Calculated properties

HSE06 predicts that Zn3P2O8 (P-1) (-1.5% uniaxial strain along [010]) has a theoretical minimum direct band gap of 5.550 eV, a hole eff. mass (directional harmonic avg.) of 1.766 mₑ, an E_strain of 0.618 meV per atom and an applied uniaxial stress (σ > 0 for tension) of -1.131 GPa. PBEsol gives Ga2TeSe2 (P1) a hole eff. mass (directional harmonic avg.) of 0.264 mₑ. PBEsol gives InAl2PtSr3Sb2 (Amm2, No. 38) a DOS within ~0.2 eV of EF of 0.302 states/eV per atom. MS-PBEl predicts that Fe2Co4AlIn (P4/nmm) (remark: doubtful: it includes the strain energy of another functional's geometry) has a formation energy of -0.24 eV/atom. PBEsol+D3 predicts that CP2OSe2 (P212121) (remark: doubtful: it includes the strain energy of another functional's geometry) has a formation energy of 0.66 eV/atom. HSE06 predicts that Pb3Al2La2Ge (P3m1, No. 156) (uniaxial strain ∥ [11-20]: +1.6%, transverse dimensions constant) has a theoretical Eg of 0.00 eV. HSE06 gives K2Ga2As3 (P21/c) (+1.5% uniaxial strain along [100]) a theoretical Eg of 1.76 eV. PBEsol gives NiCo2Mo3Si3 (P3m1, No. 156) (under uniaxial strain of +2% in the [1-100] direction) an average volume per atom of 14.0 Å^3/atom.